DFT results

Formula	Symmetry	System	Functional	Remark	Result
silicon–carbon bond cleavage by HF under aqueous conditions for SiC or SiCO modeled as the cluster Si(OH)3-CH2SiH3	-	4 further explicit waters, etchant at 1 mol/L, dissociative path	PBE0-D3(BJ)/SMD//B3LYP-D4	this method missed its lab check; the change with temperature is unreliable	per-bond log10 TST rate (rate in s⁻¹) for 1 M etchant at T = 80 °C -11.2
α-cristobalite SiO2(101) with 4.9 single silanols per nm²	-	adsorbed product of the step O-Hf(OMe)3* + H2O → O-Hf(OH)(OMe)2* + MeOH (earlier: Hf(OMe)4 monomer binds at O-H and loses OMe as MeOH), coverage 0.61 per nm²	r2SCAN on r2SCAN+rVV10 geometries	the product may have lower forms	change in the vacuum energy level from the adsorbate-free to the adsorbate-covered surface -0.57 eV
monoclinic Ga2O3	-	O_{i}–Si_{Ga} complex, charge -1, on the Ga site with 4 O at 1.84 to 1.87 Å, atom: Ga with 5 O at 1.87 to 1.99 Å, 1.9 Å from the defect	HSE06 ΔSCF on r2SCAN geometries	such values missed their lab check, which had only other elements	Ga 2p binding energy shift with respect to the corresponding site in the pristine bulk -0.71 eV; Ga 2p core-level binding energy shift relative to the average over Ga sites in the perfect crystal -0.66 eV
Ru(0001) with one hcp-bound O atom per four top-layer Ru atoms (2×2 periodicity)	-	C atom (bonded to 2 H and 2 C; 1.9 Å above the adsorbate-free surface's top heavy atom) of intact adsorbed butanal, coverage 0.99 per nm²	r2SCAN+rVV10	-	minimum bond distance r_min(C–H) 1.09 Å; longest C–H bond length 1.10 Å; C-C bond distance 1.52 Å
bare molybdenum(110)	-	reaction MoO2Br2 → MoO2Br* + Br* at a full inhibitor layer of acetic acid (bound by AcOH → C2H3O* + O* + ½ H2; 3.9 per nm²), 1.54 nm² cell, gas at 10 Pa	transition-state theory on optB88-vdW//r2SCAN+rVV10	not checked against measurements; an unconfirmed saddle; with estimated vibrations	Arrhenius activation energy of the reaction from the adsorbed state at 400 °C 0.16 eV; log10 of the first-order rate constant for reaction of the adsorbed species, in s⁻¹, at 400 °C 12.0; log10 of the back-reaction rate constant in s⁻¹ at 400 °C 11.0; lg(rf / s⁻¹) per site, reverse reaction excluded, T = 400 °C 4.1
Hf0.5Zr0.5O2:Sc (6.25 cat%) in the monoclinic P21/c phase with compensating V_O on 1.56% of sites	-	clamped to the polar phase's (001) plane at +1% biaxial strain, in its own lowest orientation, one quasi-random Hf15Zr15Sc2O63 cell	r2SCAN+rVV10	not checked against measurements	orientationally averaged static dielectric constant, clamped cell 18.8; ε⊥ at constant strain (long axis ∥ film normal, twofold axis in the film plane) 15.8; orientationally averaged ε∞ 4.71; minimum principal value of the static relative permittivity tensor at fixed strain 15.5; intermediate principal value of the clamped static dielectric tensor 20.3; maximum principal value of the clamped static dielectric tensor (constant strain) 20.6
Ruddlesden-Popper form of Ca3Zr2O7	-	(001) film at +2% biaxial strain, space group Cmc21	r2SCAN+rVV10	not checked against measurements	average bond length at the Ca sites 2.410 Å; minimum bond length around Ca 2.244 Å; ECoN(Ca) 5.7; greatest distance of any Ca atom from its ideal site 0.41 Å; average bond length at the Zr sites 2.113 Å; minimum bond length around Zr 2.057 Å
gas-phase reaction La(dmp)3 → La(dmp)2 + dmp	-	dmp: 3-dimethylaminopropyl	PBE0-D3(BJ)	not checked against measurements; the functionals disagree widely	bond dissociation enthalpy (BDE) at 298 K 302.3 kJ/mol; reaction entropy at 298 K and 1 bar 230 J/(mol K)
Ir	Fm-3m, No. 225	freestanding 0.77-nm-thick (100)-oriented thin film, 4 atomic layers, with 6.7 O atoms/nm² adsorbed in an ordered layer on the top face, 300 K, current along [011]	RPBE on rescaled r2SCAN geometries	not checked against measurements	ballistic conductance per width G/W at -0.2 eV relative to the Fermi level 14.3 G₀/nm; ballistic conductance per width G/W at -0.1 eV relative to the Fermi level 13.7 G₀/nm; ballistic conductance per width G/W at +0.1 eV relative to the Fermi level 12.1 G₀/nm; ballistic conductance per width G/W at +0.2 eV relative to the Fermi level 12.5 G₀/nm
In-Ga-Zn oxide (amorphous, 5:1:3 metal atomic ratio)	-	Zn atom (neighbours O at 1.90, 1.93, 1.94 and 2.03 Å; nearest metal Zn at 2.90 Å; 2.32 Å from the defect) at interstitial H (charge +1; as a hydroxyl; nearest metals Zn at 2.3 Å, Zn at 2.6 Å, In at 2.6 Å, In at 2.6 Å and Ga at 2.8 Å)	r²SCAN	not checked against measurements; a learned potential made the glass; without the cell's charged background, about 0.2 eV higher per unit of positive charge; with the core hole its sign may differ	Zn 1s binding energy shift in the initial-state approximation, relative to the Zn mean in the pristine film -0.16 eV; initial-state Zn 1s core-level binding energy shift relative to the same atom in the defect-free structure 0.17 eV
gas-phase ion-pair formation e⁻ + Y(EtCp)2 → Y(EtCp)⁺ (rearranged) + EtCp⁻ + e⁻	-	-	r2SCAN-D4//ωB97X-D3(BJ)	not checked against measurements	thermochemical threshold at 0 K 7.51 eV
gas-phase dissociative electron attachment e⁻ + ZnEt → Zn + C2H5⁻	-	-	B2GP-PLYP-D3(BJ)//ωB97X-D3(BJ)	not checked against measurements	thermochemical threshold at 0 K 0.76 eV
fluorinated anatase TiO2(001), with 4.7 terminal F per nm²	-	band of the Ti-F stretch of F bonded to Ti (6 modes per cell), 1.3 nm² cell	r2SCAN+rVV10	not checked against measurements; the real surface's full reconstruction is left out	absolute IR intensity A per cell (E-field perpendicular to the surface) 210 km/mol
InMe3 adsorbed on β-Si3N4(0001) with 6.0 NH2 and 6.0 NH per nm²	-	coverage 0.67 per nm², intact	r2SCAN+rVV10	-	E_def(surface) 0.25 eV; E(adsorbate in adsorbed geometry) − E(relaxed free adsorbate) 0.19 eV; adsorbate-surface interaction energy E_int at the adsorbed geometry -1.52 eV; nonlocal correlation contribution to the adsorption energy (dispersion) -0.33 eV
hydrogenated a-SiCN containing 39 atom % H (Si36N22C28H54 supercell)	-	reaction Si-C + H2 → Si-H + H-C of one molecule with one Si-C bond, at one 1.92 Å bond picked for a low transition state, with the attacked Si bonded to 2 N and 2 C, and the leaving C to 1 H and 3 Si at angles of 93°, 102° and 146° to the bond	r2SCAN+rVV10	the glass is a bond-switching model; other bonds change too	ZPE correction to the TS energy (relative to the gas-phase molecule and the empty glass) 0.10 eV
silicon atom adsorbed on the (100) surface of palladium	-	1.6 Si atoms/nm², most stable site	r2SCAN+rVV10 on rescaled rev-vdW-DF2 geometries	the same calculation in rev-vdW-DF2 missed its lab check on pure metals	adsorption energy (Si taken from solid Si, negative if exothermic) -2.43 eV
tetragonal (P42/nmc) HfO2 with Sn on 6.25% of the cation sites and uncompensated vacancies on 3.12% of the O sites	-	stress-free, one quasi-random Hf30Sn2O62 cell	PBEsol	not checked against measurements	shortest pseudocubic lattice parameter 5.058 Å; pseudocubic lattice parameter bpc, with apc ≤ bpc ≤ cpc 5.064 Å; long-axis lattice parameter of the pseudocubic cell 5.184 Å
clean AlN(11-20)	-	reaction Ge (adatom) + Al (top layer) → Ge (top layer) + Al (adatom) (an adatom's exchange into the top layer), 1.07 nm² cell	HSE06-D3(BJ)//r2SCAN+rVV10	not checked against measurements	energy of the products relative to the reactants 1.12 eV
V_O containing one H in amorphous In_4Ga_2Zn_3O_x	-	Fermi level at the conduction band minimum, against ½O2 and ½H2	HSE06 (relaxed in HSE06)	a learned potential made the glass; not checked against measurements; some of its traps are shallow in r2SCAN, and may ionise in a larger cell	standard deviation of the defect formation energy across sites (q = -1) 0.47 eV
the gas-phase reaction RuO4 + SiH3OH → RuO3(OSiH3)(OH)	-	second reactant: a molecular model of a lone silanol, in its smallest model; surface modeled: silica	transition-state theory with Eckart tunneling on CCSD(T)//ωB97X-D3(BJ)	not checked against measurements; its basis overbinds saddles with such heavy atoms, so the barrier is probably too low	log10(k∞/cm³ molecule⁻¹ s⁻¹) at 100 °C -29.5; log10(k∞/cm³ molecule⁻¹ s⁻¹) at 200 °C -26.2; log10(k∞/cm³ molecule⁻¹ s⁻¹) at 300 °C -24.1; log10(k∞/cm³ molecule⁻¹ s⁻¹) at 400 °C -22.5
In-Ga-Zn oxide (amorphous, 1:1:4 metal atomic ratio)	-	O atom (bonded to 1 Ga and 2 Zn; 2.65 Å from the defect) at interstitial H (charge -1; as a hydroxyl; nearest metals Zn at 2.4 Å, Zn at 2.5 Å, Ga at 2.5 Å, Ga at 2.8 Å and In at 3.2 Å)	HSE06 on r2SCAN geometries	such values missed their lab check; a learned potential made the glass; it may ionize in a larger cell; metals trap two of the electrons, and in HSE06 such forms are almost never as stable as charge +1; includes a lasting rearrangement of the glass	¹⁷O C_Q -3.96 MHz
the Ni vacancy on Ni-terminated δ-Ni2Si(100)	-	ideal cut, lowest-energy termination	r2SCAN + transition-state theory with r2SCAN vibrations	this method missed its lab check on pure metals' adatoms; a lower path may exist	log10 D of the defect itself, not weighted by its concentration, in cm²/s at 300 °C across [010] -17.6; log10 [δ_sD_s (cm³/s)] across [010], 100 °C, stoichiometric compound -38.0; log10 [δ_sD_s (cm³/s)] across [010], 300 °C, stoichiometric compound -27.7; log10 [δ_sD_s (cm³/s)] across [010], 400 °C, stoichiometric compound -24.8
gas-phase ion-pair formation e⁻ + InMe(dmp) → In(dmp)⁺ + CH3⁻ + e⁻	-	dmp: 3-dimethylaminopropyl	B2GP-PLYP-D3(BJ)//ωB97X-D3(BJ)	not checked against measurements	thermochemical threshold at 0 K 7.47 eV
alpha-Al2O3	R-3c, No. 167	point defect As_{Al}, charge +2, no free-carrier scattering, 1e20 defects/cm³, averaged over directions	PBEsol (partly with r2SCAN force constants) + T-matrix and Boltzmann transport	the same calculation in r2SCAN missed its lab check on dopants that give free carriers; the defect's scattering is probably a little low	lattice thermal conductivity reduction at 300 K 17 %; 1/κ_defective − 1/κ_pristine at 300 K 5.5 m K/kW